DFT results

When one He atom in amorphous-phase LaAlO3 (at one cell's bottleneck, in a ring of 3 Al, 1 La and 4 O atoms, centred 2.04 Å from the nearest atom of the undisturbed glass, closest contact He to O 2.20 Å) is calculated with r²SCAN+rVV10 (remark: a learned potential made the glass), the length of the hop over the barrier is 2.7 Å, the largest net move of an atom of the glass in the hop over the barrier is 0.2 Å, the barrier of that single hop from its shallower side (at coarser settings) is 0.36 eV and the barrier of that single hop from its deeper side (at coarser settings) is 0.46 eV.

We ran DD-r²SCAN on Mg on Hf's site next to interstitial H in HfZrO4 (Pc) (net spin 1 μB at charge -2 and 0 μB at charge -3) (remark: one charge is never the lowest (negative U); a lower electronic state was found; the pair isn't bound at some charges; the host also self-traps holes; such values missed their lab check) and found that its vertical emission energy if radiative (hole capture at charge -3) is 1.24 eV.

When an adsorbed H atom on the Si-terminated Mo3Si(110) surface precovered with 11.8 N atoms/nm² (1.35 nm² cell) is calculated with rev-vdW-DF2 (remark: the surface itself rearranges; the layer rearranges into a higher form than its reference, and a lower one may exist; the layer has a lower arrangement that the search missed; may include a further rebuilding of the surface), the shortest bond from adsorbate H to surface Si is 1.49 Å.

We ran PBEsol ΔSCF on HSE06 geometries on an O atom (bonded to 3 Zr at 1.97 to 2.17 Å; 3.3 Å from the defect's centre; 1.5 Å into the amorphous ZrO2 from the interface) at an O vacancy (charge 0; 2.8 Å into the amorphous ZrO2 from the interface) in a stack of amorphous ZrO2/amorphous SiO2 heterostructure (remark: atoms' shifts narrowly missed their lab check; one small model of the interface; includes a wider rearrangement of the stack; atoms move off their sites) and found that its core-level O 1s binding-energy shift (relative to the mean line inside the amorphous ZrO2 without the defect) is 0.04 eV, its initial-state part of the O 1s shift (relative to the mean line inside the amorphous ZrO2 without the defect) is -0.07 eV and its final-state (screening) part of the O 1s shift (relative to the mean line inside the amorphous ZrO2 without the defect) is 0.11 eV.

When an O atom (bonded to 3 In and 1 Zn; 3.62 Å from the defect) at an O vacancy holding one H (charge +1; as H on metal; the missing O was bonded to 1 In and 2 Zn; nearest metals Zn at 1.9 Å, In at 1.9 Å, Zn at 2.4 Å, In at 3.4 Å and In at 3.5 Å) in amorphous In-Zn oxide (In:Zn = 2:1) is calculated with HSE06 on r²SCAN geometries (remark: such values missed their lab check; a learned potential made the glass; the sign means little, as η is near 1), the quadrupole coupling C_Q of ¹⁷O is 1.09 MHz.

We ran HSE06 on r²SCAN geometries on an O atom (bonded to 3 In and 1 Ga; 3.18 Å from the defect) at interstitial H (charge -1; as H on metal; nearest metals Ga at 1.6 Å, Ga at 2.0 Å, Ga at 2.9 Å, Ga at 3.0 Å and In at 3.1 Å) in a-In-Ga-O (cation ratio In:Ga = 1:2) (remark: such values missed their lab check; a learned potential made the glass; usually not the lowest form at this charge; the sign means little, as η is near 1) and found that its quadrupole coupling C_Q of ¹⁷O is 2.25 MHz.

When MoH2Cp2 adsorbed on Si-terminated tetragonal MoSi2(112) precovered with 3.0 (Cp) per nm² (1.65 nm² cell) is calculated with RPBE//rev-vdW-DF2 (remark: the same calculation in rev-vdW-DF2 missed its lab check on clean surfaces; the search may have missed a lower arrangement of the layer), the adsorption energy (negative if bound) is 1.31 eV.

We ran r²SCAN on a Zn atom (bonded to 4 O at 1.91 to 2.10 Å) in a-In-Zn-O (cation ratio In:Zn = 1:2) (defect-free, quenched sample 4) (remark: such values missed their lab check; a learned potential made the glass) and found that its quadrupole coupling C_Q of ⁶⁷Zn is 21.3 MHz and its field-gradient asymmetry η is 0.84.

When Pb at the Hf position (Pb_Hf) in baddeleyite-type HfO2 (charge +1, spin 1/2, about C1 symmetry, nucleus: O with 2 Hf at 2.14 to 2.17 Å and 1 Pb at 2.35 Å, with the most spin) is calculated with HSE, the principal ¹⁷O hyperfine value (smallest in size) is 72.9 MHz, the principal ¹⁷O hyperfine value (middle in size) is 76.2 MHz, the principal ¹⁷O hyperfine value (largest in size) is -280 MHz and the core-polarization part of the isotropic ¹⁷O hyperfine coupling is 102 MHz.

When Ba at the Pb position (Ba_Pb) in rocksalt PbSe (Fm-3m) (in the growth that favours it most, with chemical potentials relative to the elements of -3.44 eV for Ba and 0 eV for Pb) is calculated with r²SCAN+rVV10 with HSE06 band edges (remark: not checked against measurements), the formation energy with Fermi level at valence band top (charge 0) is 0.17 eV and the formation energy with Fermi level in mid gap is 0.17 eV.

We ran r²SCAN on Ru-doped Ir(111)/bcc Ta(110) coincidence interface (one solute atom per 0.77 nm², matched at 6:5 surface cells, rotated by 19.5°, Ta strained by 0.8% and -1.3%) (remark: this method missed its lab check; an idealized interface, with no sites tried inside the Ta; the conductor would break within itself first) and found that its Rice-Wang change in the work of separation per solute atom (negative if embrittling) (solute on the Ir fracture surface) is -0.14 eV and its change in the work of separation per area (solute on the Ir fracture surface) is -0.03 J/m².

We ran r²SCAN on InSb:Ge (F-43m, N_Ge = 9.0×10²⁰ cm⁻³, 6.25% of Sb sites) (periodic array of neutral dopants, at the undoped r2SCAN+rVV10 lattice, no spin-orbit coupling) (remark: not checked against measurements) and found that its number of free holes per dopant is 1.

When interstitial Si near the interface of SiO2 on Si(001) (model 3) (4.2 Å into the amorphous SiO2 from interface 1, bonded to 4 O at charge +2, bonded to 3 O + 1 Si at charge 0) is calculated with HSE (remark: one site in one model; one charge is only metastable; the defect moves or rebonds away from this site; this method missed its lab check; includes rebonding), the mass-weighted displacement ΔQ between the charge states (+2/+1) is 12.7 amu^½ Å.

We ran DD-PBE0 on HSE06 geometries on P at the O position (P_O) in bixbyite In2O3 (Ia-3) (charge +2, spin 1/2, about C1 symmetry, nucleus: O with 4 In at 2.13 to 2.24 Å, 3.55 Å from the atom with the most spin) (remark: this charge is never the stable one) and found that its isotropic ¹⁷O hyperfine coupling a is -10.8 MHz, its axial ¹⁷O hyperfine coupling b (A∥ = a + 2b) is -5.09 MHz, its quadrupole coupling eQVzz/h of ¹⁷O is 1.62 MHz and its net spin on the atom (in its Voronoi cell) is 0.033 electrons.

When a Ga atom (bonded to 5 O; 3.89 Å from the defect) at an O vacancy (charge +2; the missing O was bonded to 2 Ga and 1 Zn; nearest metals Ga at 1.9 Å, Zn at 2.3 Å, Ga at 2.6 Å, Zn at 3.2 Å and Zn at 3.2 Å) in amorphous In-Ga-Zn oxide (In:Ga:Zn = 1:2:1) is calculated with r²SCAN (remark: such values missed their lab check; a learned potential made the glass), the quadrupole coupling C_Q of ⁷¹Ga is 11.7 MHz and the field-gradient asymmetry η is 0.73.

When a Cl atom (bonded to Si, and to Ga of the surface) of intact adsorbed SiMe3Cl on bare β-Ga2O3(010) (coverage 0.73 per nm²) is calculated with r²SCAN ΔSCF on r²SCAN+rVV10 geometries (remark: not checked against measurements; the surface is metastable, as it has a lower form; at best metastable, as a reacted form is lower), the core-level Cl 2p3/2 binding-energy shift (relative to Cl bonded to Si in gaseous SiMe3Cl) is 0.99 eV, the initial-state part of the Cl 2p3/2 shift (relative to Cl bonded to Si in gaseous SiMe3Cl) is 2.40 eV and the final-state (screening) part of the Cl 2p3/2 shift (relative to Cl bonded to Si in gaseous SiMe3Cl) is -1.41 eV.

When C on the Si site next to the F interstitial (C_Si–F_i) in 4H-SiC (on the hexagonal site of Si, net spin 0 μB at charge +1 and 1 μB at charge 0) is calculated with r²SCAN (remark: one charge is never the lowest (negative U)), the mass-weighted displacement ΔQ between the charge states (+1/0) is 1.06 amu^½ Å and the largest displacement of an atom between the charge states (+1/0) is 0.17 Å.

We ran r²SCAN ΔSCF on r²SCAN+rVV10 geometries on a Hf atom (in Cl2Hf; bonded to 2 Cl, and to 2 O of the surface) of the adsorbed product of the step O-HfCl3* + H → O-HfCl2* + HCl (earlier: HfCl4 binds at O-H and loses Cl as HCl) on α-cristobalite SiO2(101) surface with 4.9 single silanol groups per nm² (coverage 0.61 per nm²) (remark: its lab check passed, but had no case like this; its calibration, in a metal, may not carry over; the product may have lower forms; about the mean of a spin-split line; less sure for a transition metal in a compound) and found that its core-level Hf 4f7/2 binding energy (from the vacuum level of the adsorbate-free surface, calibrated to one measured line) is 22.22 eV.

We ran HSE on B on Ga's site next to Ga on As's site in zinc-blende GaAs (F-43m) (charge +1, spin 1/2, about Cs symmetry, nucleus: Ga with 1 B at 2.09 Å and 2 Ga at 2.57 Å, part of the defect and with the most spin) (remark: probably depends on the cell's size) and found that its net spin on the atom (in its Voronoi cell) is 0.232 electrons, its net s spin on the atom (in its PAW sphere) is -0.001 electrons, its net p spin on the atom (in its PAW sphere) is 0.186 electrons and its net d spin on the atom (in its PAW sphere) is 0.012 electrons.

When (2×1)-reconstructed Ge(100) carrying one H on every dimer atom and 3.1 adsorbed HCl/nm² (1.28 nm² cell) is calculated with HSE06//r²SCAN+rVV10 (remark: a rebuilt layer, which a real surface needn't reach; r2SCAN+rVV10 missed its lab check on level shifts), the shift of the vacuum level from the unmodified surface (against the potential deep in the slab) is 0.96 eV.

We ran detailed balance with unit sticking on rev-vdW-DF2 on Al(N(CH3)2)2(acac) adsorbed on Al/Cu-terminated η2-CuAl(001) (axes b < c < a) (acac: acetylacetonate) (remark: this method missed its lab check on binding energies) and found that its log10 of the desorption rate constant in s⁻¹ (200 °C) is -11.4, its log10 of the desorption rate constant in s⁻¹ (300 °C) is -5.6 and its log10 of the desorption rate constant in s⁻¹ (400 °C) is -1.6.

We ran r²SCAN on the metal atom (of those within 4 Å) whose 1s level changes most at interstitial H (charge +1) in amorphous InGaZnO4 quenched at 270 K/ps (remark: such values missed their lab check; a learned potential made the glass; some sites include a lasting rearrangement of the glass) and found that its size of the quadrupole coupling C_Q of ⁷¹Ga (mean over 14 sites where that is Ga) is 16.6 MHz, its size of the quadrupole coupling C_Q of ⁷¹Ga (lowest of 14 sites where that is Ga) is 6.5 MHz, its size of the quadrupole coupling C_Q of ⁷¹Ga (highest of 14 sites where that is Ga) is 28.1 MHz, its scatter (1σ) of the size of the quadrupole coupling C_Q of ⁷¹Ga (over 14 sites where that is Ga) is 6.7 MHz, its size of the quadrupole coupling C_Q of ⁷¹Ga (mean over the 10 sites where it's bonded to 4 O) is 16.5 MHz and its size of the quadrupole coupling C_Q of ⁷¹Ga (mean over the 4 sites where it's bonded to 5 O) is 16.7 MHz.

We ran r²SCAN+rVV10 on an MFM capacitor of tetragonal (P4mm) PbZr0.5Ti0.5O3 (001) with its Ir-terminated IrAl(001) top and bottom electrodes shorted (17 cation planes thick, ending in PbO, ordered alloy, CsCl-type IrAl strained to fit the film, abrupt single-domain model) (remark: not checked against measurements) and found that its mean out-of-plane polar cation-anion offset in the bulk is 0.42 Å.

When vacancy-mediated Na diffusion in Ni2Si (Pnma) (on Ni's site, paired with a vacancy of Ni, axes b < a < c) is calculated with PBEsol on r²SCAN geometries (remark: the same calculation in r2SCAN missed its lab check), the activation energy of diffusion at a fixed vacancy concentration is 1.26 eV.